First-principles data

BEEF-vdW predicts that the (110) surface plane of VMnFeGa (F-43m) (6.0 Å film) (remark: doubtful) has an E_vac − EF of 4.72 eV. HISS gives the (001) surface plane of Ti2CrCN2 (Immm) (13.3 Å film) an E_vac − EF of 3.19 eV. DFT-PBEsol gives the (101) surface plane of Ru3ZnSi2 (P4/mmm) (11.1 Å film) an E_vac − EF of 4.45 eV. DFT-r2SCAN gives the (010) surface plane of Ca2AuGe2 (C2/m) (4.4 Å film) an E_vac − EF of 2.99 eV. DFT-HSE06 predicts that a (10-10) film of La2Ir (about 11 Å thick, with Lu for the outermost La) has an E_vac − EF of 3.02 eV. SG4 gives the (100) surface plane of Ca3Cu2Al7 (C2/m) (9.0 Å film) an E_vac − EF of 3.46 eV. r2SCAN+rVV10 gives the (110) surface plane of Heusler TiNi2Sn (8.5 Å film) an E_vac − EF of 4.51 eV. DFT-HSE06 gives the (11-20) surface of V4W (R-3m) (8.5 Å film) an E_vac − EF of 4.93 eV. DFT-PBEsol predicts that the (010) surface plane of La3Co2Ni4 (C2/m) (7.9 Å film) has an E_vac − EF of 3.41 eV. HISS gives a neutral vacant Te site (Va_Te) (next to 3 Zr) in a sheet of Zr2VTe6 (27-atom cell) (remark: doubtful: this k-mesh is coarse for a metal) an E_vac − EF of 5.00 eV. DFT (LDA) gives the (100) surface plane of LaAg2Si2 (I4/mmm) (4.3 Å film) an E_vac − EF of 3.99 eV. DFT-r2SCAN gives the (001) surface plane of Mg5Pt6In (Immm) (18.8 Å film) an E_vac − EF of 4.24 eV.